Simulation summary

SevenNet-l3i5 (machine-learned potential) gives ordered Mn<sub>2</sub>Ga<sub>0.5</sub>In<sub>0.5</sub> (Cmmm) (remark: doubtful: it relaxed to a cell whose proportions differ from the given one's by over 8%) a shear modulus (Hill average) of 44.87 GPa, a Young's modulus (Hill average) of 121.2 GPa, a Poisson's ratio (Hill average) of 0.351, a longitudinal speed of sound in a polycrystal of 4.870 km/s, a transverse speed of sound in a polycrystal of 2.332 km/s and an elastic Debye temperature of 327.4 K. MACE-MPA-0 (machine-learned potential) gives TiW2Ga3 (Cmmm) a shear modulus (Hill average) of 43.98 GPa, a Young's modulus (Hill average) of 122.0 GPa, a Poisson's ratio (Hill average) of 0.387, a longitudinal speed of sound in a polycrystal of 4.638 km/s, a transverse speed of sound in a polycrystal of 1.995 km/s and an elastic Debye temperature of 268.3 K. PET-OMat-S (machine-learned potential) predicts that Mg3BN3 (P63/mmc) has a shear modulus (Hill average) of 25.43 GPa, a Young's modulus (Hill average) of 70.35 GPa, an elastic constant C11 of 149.1 GPa, an elastic constant C12 of 82.29 GPa, an elastic constant C13 of 57.67 GPa and an elastic constant C33 of 211.8 GPa. PET-OMat-S (machine-learned potential) gives Ruddlesden–Popper Ba<sub>3</sub>Hf<sub>2</sub>S<sub>7</sub> (I4/mmm) a shear modulus (Hill average) of 32.88 GPa, a Young's modulus (Hill average) of 83.85 GPa, an elastic constant C11 of 127.7 GPa, an elastic constant C12 of 28.69 GPa, an elastic constant C13 of 33.65 GPa and an elastic constant C33 of 112.3 GPa. r2SCAN gives Cd2SiO4 (I4/mmm) a shear modulus (Hill average) of 82.19 GPa, a Young's modulus (Hill average) of 217.3 GPa, an elastic constant C11 of 296.0 GPa, an elastic constant C12 of 149.5 GPa and an elastic constant C13 of 164.2 GPa. PET-OMat-S (machine-learned potential) gives Ga<sub>3</sub>NP<sub>2</sub> (P3m1) a shear modulus (Hill average) of 51.63 GPa, a Young's modulus (Hill average) of 129.4 GPa, an elastic constant C11 of 155.1 GPa, an elastic constant C12 of 52.62 GPa, an elastic constant C13 of 44.59 GPa and an elastic constant C33 of 196.7 GPa. PET-OMat-S (machine-learned potential) gives LaFe12 (I4/mmm) a shear modulus (Hill average) of 52.83 GPa, a Young's modulus (Hill average) of 129.5 GPa, an elastic constant C11 of 160.7 GPa, an elastic constant C12 of 37.98 GPa, an elastic constant C13 of 38.20 GPa and an elastic constant C33 of 157.1 GPa. SevenNet-0 (machine-learned potential) gives Al<sub>4</sub>Ni<sub>3</sub>Ru<sub>2</sub>Ti (P4mm) a shear modulus (Hill average) of 55.15 GPa, a Young's modulus (Hill average) of 150.4 GPa, an elastic constant C11 of 240.1 GPa, an elastic constant C12 of 161.3 GPa, an elastic constant C13 of 150.2 GPa and an elastic constant C33 of 247.9 GPa.